DFT results

superlattice of alternating (111) layers of perovskite BaTiO3 and BaSnO3, 3 cation planes alternating with 1, C2 cell under zero external stress by r2SCAN+rVV10 (remark: not checked against measurements) -> calculated band gap 2.76 eV
the aqueous cleavage of the Y-O bond of Y(OH)2(H2O)-OSi(OH)3 (a cluster model of a silicate of Y) by H2O2 (keeping its O-O bond), 3 further explicit waters, etchant at 1 mol/L, a path on which the metal first binds the new group by ωB97M-V/SMD//B3LYP-D4 (remark: this method missed its lab check; the metal has fewer neighbors than in many solids, so may react far more easily than its film; the metal may hold too few waters; ωB97M-V's barriers on metals are below measured ones; forms with a further bridge, which can be much lower, were left out) -> gas-phase electronic part of the Gibbs energy barrier at 25 °C 63.6 kJ/mol, continuum solvation part of the Gibbs energy barrier at 25 °C -28.1 kJ/mol, zero-point part of the Gibbs energy barrier at 25 °C -3.1 kJ/mol, thermal enthalpy part of the Gibbs energy barrier at 25 °C -1.9 kJ/mol, entropic (-TΔS) part of the Gibbs energy barrier at 25 °C 4.3 kJ/mol
amorphous In-Ga-O with In:Ga = 1:2, O atom (bonded to 2 In and 2 Ga; 2.89 Å from the defect) at an O vacancy (charge +2; the missing O was bonded to 1 In and 3 Ga; nearest metals Ga at 1.8 Å, Ga at 2.3 Å, In at 2.8 Å, Ga at 3.2 Å and Ga at 3.5 Å) by DFT-r2SCAN (remark: not checked against measurements; a learned potential made the glass; without the cell's charged background, about 0.2 eV higher per unit of positive charge; with the core hole its sign may differ) -> initial-state O 1s binding-energy shift (relative to its element's mean in the defect-free film) -0.16 eV, initial-state O 1s binding-energy shift (relative to the same atom without the defect) -0.13 eV
intermediate of the gas-phase ligand transfer MoF5 + Al(N(CH3)2)3 → Mo(N(CH3)2)F4 + Al(N(CH3)2)2F, doublet, both the original and the newly formed bonds present by r2SCAN-D4//ωB97X-D3(BJ) (remark: not checked against measurements) -> enthalpy at 298 K relative to the separated reactants -214.9 kJ/mol
atomic S on the Ru(10-15) stepped surface, lowest-energy site at a coverage of 1.0 S/nm² by rev-vdW-DF2 -> height of S above the clean surface's top atoms 0.45 Å, distance from S to the nearest Ru 2.40 Å, Bader charge of S -0.51 e
amorphous Ga-Zn-O with Ga:Zn = 1:5, O atom (neighbours Ga at 1.88 Å (which has 4 O), Zn at 1.95 Å (4 O), Zn at 1.99 Å (4 O), Zn at 2.01 Å (5 O)), defect-free, melt-quenched sample 3, broadened by 1 eV, energy scale aligned to the experimental peak of ZnO by r2SCAN with half a core hole (remark: not checked against measurements; a learned potential made the glass) -> peak cross-section of the O K-edge absorption (1st of 4 peaks) 0.89 Mb, peak cross-section of the O K-edge absorption (2nd of 4 peaks) 1.10 Mb, peak cross-section of the O K-edge absorption (3rd of 4 peaks) 0.97 Mb, peak cross-section of the O K-edge absorption (4th of 4 peaks) 0.66 Mb
the gas-phase silylation RuCl4 + SiHCl3 → Ru(SiCl3)Cl3 + HCl by PW6B95-D3(BJ)//ωB97X-D3(BJ) (remark: not checked against measurements; a ground state's spin is unsure) -> reaction enthalpy at 298 K -46.5 kJ/mol
germanium-I, Si_Ge–O_i, at the measured lattice, charge 0, Cs symmetry, local vibrational mode: the 4th highest of 4, an asymmetric Ge-Si-Ge stretch by DFT-r2SCAN -> isotope shift of the harmonic wavenumber (³⁰Si in place of ²⁸Si at the defect's Si) -10.8 cm-1
cubic boron arsenide, V_As, total magnetization (μB): 1 for q = 0, 0 for q = -1 by DD-r2SCAN (remark: the same atoms are lower as another defect; the spin is unsure; may be a broken-symmetry spin state; such values missed their lab check) -> relaxation energy (charge 0, from the geometry of charge -1) 0.06 eV, Huang Rhys factor (charge 0, from the geometry of charge -1) 2.2, effective phonon energy (charge 0, along the 0/-1 configuration coordinate) 28 meV, relaxation energy (charge -1, from the geometry of charge 0) 0.06 eV, Huang Rhys factor (charge -1, from the geometry of charge 0) 2.2, effective phonon energy (charge -1, along the 0/-1 configuration coordinate) 28 meV
O vacancy adjacent to the Si(001)/SiO2 interface in model 3, 2.0 Å into the amorphous SiO2 from interface 1, total charge +1, reaction: among the atoms of Si-H-Si, a step that breaks Si-H and forms Si-Si and O-H by HISS (remark: one path at one site in one model; a more direct path may be much lower; not checked against measurements) -> forward barrier 3.00 eV
the reaction CoCl2* → CoCl* + Cl* on Co/Si-terminated CoSi(100) precovered with 5.1 I per nm², 1.17 nm² cell by RPBE//rev-vdW-DF2 (remark: this method puts whole depositions too far uphill; the layer rearranges into a higher form than its reference, and a lower one may exist; the search may have missed a lower arrangement of the layer) -> reaction energy (each species adsorbed separately) 0.15 eV
bare α-Al2O3(0001), Ta atom (bonded to 5 F, and to 3 O of the surface) of intact adsorbed TaF5, coverage 0.73 per nm² by r2SCAN ΔSCF on r2SCAN+rVV10 geometries (remark: not checked against measurements; less sure, as electrons probably drifted into a level that the hole pulls down; less sure for a transition metal in a compound) -> core-level Ta 4f7/2 binding-energy shift (relative to Ta bonded to 5 F in gaseous TaF5) -2.65 eV, final-state (screening) part of the Ta 4f7/2 shift (relative to Ta bonded to 5 F in gaseous TaF5) -2.14 eV
Ti monomer at an A step (square microfacet) on Hf(0001) by DFT-PBEsol -> distance to the nearest Hf atom (at the step's foot) 2.78 Å, magnitude of its Hirshfeld spin moment (at the step's foot) 0.85 μB
ferroelectric o-phase (Pca21) Hf0.5Zr0.5O2 (001) layer between two grounded Au (110) contacts, 8 cation planes, ordered alloy, fcc Au strained to fit the film, single-domain abrupt model, P vs cubic fluorite, at the interface the polarization leaves from by r2SCAN+rVV10 (remark: not checked against measurements; the electrode is strained by up to 6.0%; an electrode reconstructed; the film reconstructed here) -> distance from the film's outermost cations to the electrode's first plane 3.07 Å, buckling of the electrode's first plane 0.45 Å, Bader charge of the nearer half of the electrode 1.65 e/nm², mean Bader charge of the film's outermost O -1.21 e, greatest height of the film's O beyond its outermost cations 1.32 Å
fifth transition state in the aqueous cleavage of the Si-N bond of Si(OSiH3)(NH2)2-NHSiH3 (a cluster model of silicon oxynitride) by HF2⁻ with NH4⁺, 3 further explicit waters, etchant at 1 mol/L, its parts already together, associative path; at this point: Si-N breaks by B3LYP-D4/C-PCM -> Si-N distance (bond to the leaving group) 2.781 Å, magnitude of the imaginary frequency 87 cm-1
Al(iPr-amd)(CH3)2 adsorbed on Cu(111), iPr-amd: N,N'-diisopropylacetamidinate by detailed balance with unit sticking on r2SCAN+rVV10//rev-vdW-DF2 (remark: the same calculation in rev-vdW-DF2 missed its lab check on binding energies) -> log10 of the desorption rate constant in s⁻¹ (300 °C) 7.7
the gas-phase protolysis Sn(CH3)2(NH2)2 + NH3 → Sn(CH3)(NH2)3 + CH4 by ωB97X-D3(BJ) -> activation entropy at 298 K and 1 bar (from separated reactants, singlet path) -155.2 J/(mol K), zero-point contribution to the activation enthalpy (from separated reactants, singlet path) -4.0 kJ/mol
zinc-blende GeSi (F-43m), interstitial Pt, ordered model, neutral, 1e20 defects/cm³ by HSE06 (partly with r2SCAN force constants) + T-matrix and Boltzmann transport (remark: the same calculation in r2SCAN missed its lab check; from a small supercell, whose images affect the defect strongly; the real, disordered material conducts heat much less well; rough, as an atom is too loosely held to be harmonic) -> mean phonon-defect scattering rate from the force-constant change alone (0.5 THz) 0.0061 ns⁻¹, mean phonon-defect scattering rate from the force-constant change alone (1 THz) 0.11 ns⁻¹, mean phonon-defect scattering rate from the force-constant change alone (1.5 THz) 0.76 ns⁻¹, mean phonon-defect scattering rate from the force-constant change alone (2 THz) 8.6 ns⁻¹, mean phonon-defect scattering rate from the force-constant change alone (3 THz) 85 ns⁻¹, mean phonon-defect scattering rate from the force-constant change alone (4 THz) 100 ns⁻¹
hydroxylated (101) face of α-cristobalite SiO2 with 4.9 OH nm⁻² present as single silanols, band of the rock of CH3 bonded to Si (the highest in wavenumber of 3 such; 3 modes per cell) at the reacting site after the step Hf-O-H* + SiMe3(NMe2) → Hf-O-SiMe3* + HNMe2 (earlier: HfCl4 binds at O-H and loses Cl as HCl, then H2O replaces the grafted group's Cl with OH, releasing HCl (three times)), in-plane cell area of 1.6 nm² by rev-vdW-DF2 (remark: not checked against measurements; another conformer than in r2SCAN+rVV10; the product may have lower forms) -> infrared intensity (per cell, field normal to the surface) 90 km/mol
reaction Rh(Me-amd)(CO)2* + O* → Rh(CO)2* + CH3NC(CH3)(O)NCH3* on Rh(111) precovered with 10.2 O per nm², 1.57 nm² cell, Me-amd: N,N'-dimethylacetamidinate by optB88-vdW//rev-vdW-DF2 (remark: the same calculation in rev-vdW-DF2 missed its lab check on clean surfaces' barriers; the barrier may be too high, as the path starts above the reactants' lowest state; DFT didn't follow the whole path) -> activation barrier from the separately adsorbed reactants 4.60 eV
wurtzite aluminum nitride, Zr_Al–H_i, charge -1, Cs symmetry, local vibrational mode: the 3rd highest of 3 by DFT-r2SCAN -> harmonic wavenumber 1235 cm-1, harmonic wavenumber (D in place of the defect's H) 913 cm-1
tantalum hemicarbide (P-3m1), Sc diffusion by exchange with a vacancy, Ta-site substitutional–vacancy pair, vacancy also on the Ta site by RPBE on r2SCAN geometries (remark: not checked against measurements; activation energies built on it missed their lab check) -> migration barrier (within the (001) plane) 3.53 eV, upper bound on the migration barrier (in all three dimensions) 6.02 eV, top of the highest hop in which the guest moves (above the lowest guest-vacancy pair) 3.25 eV
2H-molybdenum disulphide, N_S, 2H polytype, at the measured lattice, charge -1, C3v symmetry, local vibrational mode: the highest of 3 by DFT-r2SCAN -> share of the mode's kinetic energy (on the defect's N) 0.87, share of the mode's kinetic energy (on a Mo 2.02 Å from the defect's N, the highest in share of 3 such) 0.02, share of the mode's kinetic energy (on a Mo 2.02 Å from the defect's N, the 2nd highest in share of 3 such) 0.02, share of the mode's kinetic energy (on a Mo 2.02 Å from the defect's N, the 3rd highest in share of 3 such) 0.02, angle of the motion from the c axis (for the defect's N) 1 degrees
bare cubic TaN(100), distorted, C atom (bonded to 2 H, O and C; one of 4 alike) of intact adsorbed Si(OEt)4, coverage 0.65 per nm² by r2SCAN ΔSCF on r2SCAN+rVV10 geometries (remark: not checked against measurements; the thin slab distorts; the surface is metastable, as it has a lower form; the slab is probably too thin, so it may be 0.4 eV off; the hole is probably overscreened in this small cell) -> core-level C 1s binding-energy shift (relative to C bonded to 2 H, O and C in gaseous Si(OEt)4, after adding the adsorbate-free surface's work function) -1.24 eV, final-state (screening) part of the C 1s shift (relative to C bonded to 2 H, O and C in gaseous Si(OEt)4, after adding the adsorbate-free surface's work function) -2.09 eV
beta-silicon nitride (P63/m), B_Si–Mg_Si, lowest-energy configuration for each charge state by DFT-HSE06 (remark: the pair may not be bound; not checked against measurements) -> lowest principal value of the elastic dipole (positive if it expands the crystal) (charge -3, Fermi level at the valence band top) 1.3 eV, middle principal value of the elastic dipole (positive if it expands the crystal) (charge -3, Fermi level at the valence band top) 8.5 eV, highest principal value of the elastic dipole (positive if it expands the crystal) (charge -3, Fermi level at the valence band top) 9.5 eV
amorphous In-Zn oxide (In:Zn = 1:2), O atom (bonded to 2 In and 2 Zn; 3.58 Å from the defect) at an O vacancy (charge +2; the missing O was bonded to 1 In and 3 Zn; nearest metals Zn at 1.8 Å, In at 2.5 Å, Zn at 2.5 Å, Zn at 2.6 Å and In at 3.3 Å) by LAK on r2SCAN geometries (remark: such values missed their lab check; a learned potential made the glass; includes a lasting rearrangement of the glass) -> quadrupole coupling C_Q of ¹⁷O 2.80 MHz
Al/Zn(0001) (single adatom) by r2SCAN+rVV10 (remark: this method missed its lab check on metal adatoms) -> adsorption energy from the free atom (negative if bound) -2.149 eV
an O vacancy in amorphous In-Sn-Zn oxide (In:Sn:Zn = 1:1:1), 23 sampled sites that can trap electrons, Fermi level at the conduction band minimum by HISS (remark: a learned potential made the glass; not checked against measurements) -> share of sites whose stable charge is +2 70 %, share of sites whose stable charge is 0 30 %
titanium disilicide (Cmcm), manganese impurity atoms dissolved, chemical potentials bounded by the elemental phases or spontaneous vacancy formation, competing compounds not considered by optB86b-vdW on r2SCAN geometries (remark: the same calculation in r2SCAN missed its lab check; this route is in doubt) -> equilibrium activation energy of diffusion by Ti vacancies, from its most stable site (Ti-rich) 9.26 eV, equilibrium activation energy of diffusion by Ti vacancies, from its most stable site (Si-rich) 5.32 eV
amorphous indium gallium zinc oxide with an atomic ratio of In:Ga:Zn = 2:3:1, Zn atom (bonded to 4 O; 3.00 Å from the defect) at an O vacancy holding one H (charge -1; as H on metal; the missing O was bonded to 1 In and 2 Ga; nearest metals Ga at 1.7 Å, In at 1.8 Å, Ga at 2.1 Å, Ga at 3.0 Å and Ga at 3.5 Å) by DFT-r2SCAN (remark: not checked against measurements; a learned potential made the glass; the structure isn't a minimum in HSE06; metals trap two of the electrons, and in HSE06 such forms are almost never as stable as charge +1; includes a lasting rearrangement of the glass; without the cell's charged background, about 0.2 eV higher per unit of positive charge; with the core hole its sign may differ) -> initial-state Zn 1s binding-energy shift (relative to its element's mean in the defect-free film) -0.14 eV, initial-state Zn 1s binding-energy shift (relative to the same atom without the defect) -0.07 eV
amorphous In-Ga-O with In:Ga = 1:1, O atom (neighbours Ga at 1.85 Å (which has 4 O), In at 2.00 Å (5 O), In at 2.03 Å (5 O); 2.68 Å from the defect) at an O vacancy holding one H (charge +1; as H on metal; the missing O was bonded to 3 In and 1 Ga; nearest metals Ga at 1.9 Å, In at 2.3 Å, In at 2.6 Å, In at 2.7 Å and Ga at 3.6 Å) by DFT-r2SCAN (remark: not checked against measurements; a learned potential made the glass; without the cell's charged background, about 0.2 eV higher per unit of positive charge; with the core hole its sign may differ) -> initial-state O 1s binding-energy shift (relative to its element's mean in the defect-free film) 0.28 eV, initial-state O 1s binding-energy shift (relative to the same atom without the defect) 0.55 eV
HCOOH* dissociation to HCOO* + H* at the (100) surface of iridium by harmonic transition-state theory on RPBE//rev-vdW-DF2 -> log10 of the forward rate constant in s⁻¹ (200 °C) 10.6, log10 of the forward rate constant in s⁻¹ (300 °C) 11.0, log10 of the forward rate constant in s⁻¹ (400 °C) 11.3, log10 of the backward rate constant in s⁻¹ (300 °C, per site at unit coverages) 5.6, log10 of the reaction probability per collision from the gas (300 °C) -4.0